We ran r²SCAN on IrAuSn4 (space group P4/mmm) and found that its nearest neighbours (Ir–Sn) is 2.78 Å and its nearest neighbours (Au–Sn) is 2.87 Å.
When Sr₂Ir₃PtGa₄ (space group P-4m2) is calculated with r²SCAN, the nearest neighbours (Ir–Ga) is 2.52 Å, the nearest neighbours (Pt–Ga) is 2.52 Å and the nearest neighbours (Sr–Ga) is 3.28 Å.
We ran r²SCAN on Pt₇Zn₁₂ (space group Pbam) and found that its nearest neighbours (Pt–Zn) is 2.59 Å and its nearest neighbours (Zn–Zn) is 2.59 Å.
When CaMg₄Zn (space group Pmma) is calculated with r²SCAN, the nearest neighbours (Mg–Zn) is 2.68 Å and the nearest neighbours (Ca–Zn) is 3.05 Å.
We ran r²SCAN on SrCu2F6 (space group C2/m) and found that its nearest neighbours (Cu–F) is 1.89 Å and its nearest neighbours (Sr–F) is 2.42 Å.
When Yb₅Ge₄ (space group Pnma) is calculated with r²SCAN, the nearest neighbours (Ge–Ge) is 2.56 Å and the nearest neighbours (Yb–Ge) is 2.88 Å.
We ran r²SCAN on Ta₆NbW₃ (space group P2₁/m) and found that its nearest neighbours (Ta–W) is 2.77 Å, its nearest neighbours (Ta–Nb) is 2.83 Å and its nearest neighbours (Ta–Ta) is 2.83 Å.
When Sc₂TaRu₃ (space group Cmmm) is calculated with r²SCAN, the nearest neighbours (Ta–Ru) is 2.66 Å and the nearest neighbours (Sc–Ru) is 2.76 Å.
We ran r2SCAN+U on RbU(BO₃)₂ (space group R-3) and found that its nearest neighbours (B–O) is 1.37 Å, its nearest neighbours (U–O) is 2.15 Å and its nearest neighbours (Rb–O) is 3.00 Å.
We ran r²SCAN on SrNi₂Sn (space group P6₃/mmc) and found that its nearest neighbours (Ni–Sn) is 2.53 Å and its nearest neighbours (Sr–Ni) is 2.96 Å.
When Sr₂PoO₄ (space group Pbam) is calculated with r²SCAN, the nearest neighbours (Po–O) is 2.22 Å and the nearest neighbours (Sr–O) is 2.52 Å.
When La₃RuGe₂ (space group Pnma) is calculated with r²SCAN, the nearest neighbours (Ru–Ge) is 2.62 Å, the nearest neighbours (La–Ru) is 2.63 Å and the nearest neighbours (La–Ge) is 3.01 Å.
When Sc₃Hf₂Cu₃ (space group Immm) is calculated with r²SCAN, the nearest neighbours (Hf–Cu) is 2.74 Å and the nearest neighbours (Sc–Cu) is 2.74 Å.
When DyAgSi (space group P-62m) is calculated with r²SCAN, the nearest neighbours (Ag–Si) is 2.68 Å and the nearest neighbours (Dy–Si) is 2.93 Å.
We ran r2SCAN+rVV10 on C₆H₄Cl₂CuN₂ (space group P2₁/c) and found that its nearest neighbours (C–H) is 1.08 Å, its nearest neighbours (C–N) is 1.16 Å, its nearest neighbours (C–C) is 1.38 Å, its nearest neighbours (Cu–N) is 1.99 Å and its nearest neighbours (Cu–Cl) is 2.26 Å.
We ran r2SCAN+rVV10 on TiSnS₂ (space group P3m1) and found that its nearest neighbours (Ti–S) is 2.42 Å and its nearest neighbours (Sn–S) is 2.67 Å.
When Hf₂MoC₃ (space group P-3m1) is calculated with r²SCAN, the nearest neighbours (Mo–C) is 2.22 Å and the nearest neighbours (Hf–C) is 2.28 Å.
When V₂Ni (space group Fmmm) is calculated with r²SCAN, the nearest neighbours (V–Ni) is 2.49 Å.
When C₁₄H₁₄N₂O₄ (space group P-1) is calculated with r2SCAN+rVV10, the nearest neighbours (H–O) is 1.05 Å, the nearest neighbours (C–H) is 1.08 Å, the nearest neighbours (C–O) is 1.22 Å, the nearest neighbours (C–N) is 1.33 Å and the nearest neighbours (C–C) is 1.38 Å.
When CoNbS₂ (space group P2₁/c) is calculated with r²SCAN, the nearest neighbours (Co–S) is 2.15 Å and the nearest neighbours (Nb–S) is 2.41 Å.
When La₂PdAg₃ (space group Pmm2) is calculated with r²SCAN, the nearest neighbours (Ag–Ag) is 2.72 Å, the nearest neighbours (Pd–Ag) is 2.74 Å, the nearest neighbours (La–Pd) is 3.11 Å and the nearest neighbours (La–Ag) is 3.19 Å.
We ran r2SCAN+rVV10 on BiSeCl (space group Pnma) and found that its nearest neighbours (Bi–Se) is 2.75 Å and its nearest neighbours (Bi–Cl) is 2.89 Å.
We ran r2SCAN+rVV10 on C₁₂H₁₁ClN₄O₂Pd (space group C2/m) and found that its nearest neighbours (C–H) is 1.08 Å, its nearest neighbours (O–H) is 1.20 Å, its nearest neighbours (C–N) is 1.30 Å, its nearest neighbours (Pd–N) is 1.99 Å and its nearest neighbours (H–Cl) is 2.75 Å.
We ran r²SCAN on Na₃ScNp₂S₆ (space group C2/m) and found that its nearest neighbours (Sc–S) is 2.63 Å, its nearest neighbours (Np–S) is 2.80 Å and its nearest neighbours (Na–S) is 2.88 Å.